Calculated properties

We ran HSE06 on r2SCAN geometries on an In atom (bonded to 4 O; to 5 O without the defect; 2.37 Å from the defect) at an O vacancy (charge +2; the missing O was bonded to 4 In and 1 Zn; nearest metals Zn at 2.3 Å, In at 2.4 Å, In at 2.4 Å, In at 2.5 Å and In at 2.8 Å) in amorphous In-Zn mixed oxide with a molar In-to-Zn ratio of 2:1 (remark: such values missed their lab check, which had only other elements; a learned potential made the glass; includes a lasting rearrangement of the glass; the sign means little, as η is near 1) and found that its quadrupole coupling constant C_Q of ¹¹⁵In is -290 MHz.

We ran r²SCAN on an In atom (neighbours O at 2.01, 2.04, 2.18, 2.28 and 2.31 Å; nearest metal Zn at 3.06 Å; 2.42 Å from the defect) at an O vacancy (charge +2; the missing O was bonded to 3 In and 1 Zn; nearest metals Zn at 2.1 Å, In at 2.4 Å, In at 2.5 Å, In at 2.6 Å and In at 3.1 Å) in amorphous In-Zn mixed oxide with a molar In-to-Zn ratio of 5:1 (remark: such values missed their lab check, which had only other elements; a learned potential made the glass) and found that its quadrupole coupling constant C_Q of ¹¹⁵In is -442 MHz and its EFG asymmetry parameter η is 0.51.

When an In atom (bonded to 6 O; 2.77 Å from the defect) at an O vacancy (charge +2; the missing O was bonded to 2 In and 1 Ga; nearest metals Ga at 2.6 Å, In at 2.6 Å, In at 2.8 Å, In at 3.2 Å and In at 3.4 Å) in amorphous In-Ga oxide (In:Ga = 2:1) is calculated with HSE06 on r2SCAN geometries (remark: such values missed their lab check, which had only other elements; a learned potential made the glass; includes a lasting rearrangement of the glass), the quadrupole coupling constant C_Q of ¹¹⁵In is 316 MHz.